DFT results

| Formula | System | Theory | Remark | Nuclear quadrupole coupling constant C_Q of ¹⁷O [MHz] |
|---|---|---|---|---|
| amorphous InGaZnO4 (cooled at 3 K/ps) | O atom (bonded to 2 In, 1 Ga and 1 Zn; 3.77 Å from the defect) at an O vacancy holding one H (charge +1; as H on metal; the missing O was bonded to 1 In, 1 Ga and 2 Zn; nearest metals Zn at 1.7 Å, Zn at 1.8 Å, Ga at 2.1 Å, In at 3.0 Å and Zn at 3.2 Å) | LAK on r²SCAN geometries | such values missed their lab check; a learned potential made the glass; includes a lasting rearrangement of the glass | -1.45 |